{"compound": "silanol-terminated alpha-cristobalite SiO2 (101) surface (4.9 single OH/nm²) after a HF uptake of 2.5 molecules/nm²", "system": "1.63 nm² cell", "method": "HSE06//r2SCAN+rVV10", "energy of the slab's highest occupied electronic state, with the vacuum level at zero [eV]": -9.38, "LUMO energy of the slab with respect to the vacuum level [eV]": -1.63}
{"compound": "fluorinated α-Al2O3(0001), with 15.3 bridging F per nm²", "system": "1.37 nm² cell", "method": "r2SCAN+rVV10", "energy of the slab's highest occupied electronic state, with the vacuum level at zero [eV]": -9.32, "LUMO energy of the slab with respect to the vacuum level [eV]": -1.61}
{"compound": "Si(100)-(2×1), with one F on each dimer atom", "system": "etch step F2(g) → F (on a further Si and a further Si) + F (on a further Si), with the surface's Si-Si parted (the first reaction of F2 near the Sn-Si back bond of (*Si)SnF3; once the site has reacted with 2 F2; Sn in place of the reacting Si atom), 1.18 nm² cell", "method": "r2SCAN+rVV10", "remark": "its k-points omit Γ, so the gap may be too wide", "slab valence band maximum (VBM) including surface states, relative to vacuum, before reaction [eV]": -7.17, "lowest unoccupied level of the slab relative to the vacuum level before reaction [eV]": -5.54}
{"compound": "Si0.5Ge0.5(100)-(2×1), with one H on each dimer atom", "system": "full inhibitor layer of aniline (bound by aniline → C6H6N* + H*, opening a bond of the surface), 1.22 nm² cell, 3.3 molecules per nm²", "method": "r2SCAN+rVV10", "remark": "this layer may not form", "top of the occupied states of the slab on the absolute (vacuum) energy scale [eV]": -4.85, "lowest unoccupied level of the slab relative to vacuum [eV]": -3.19}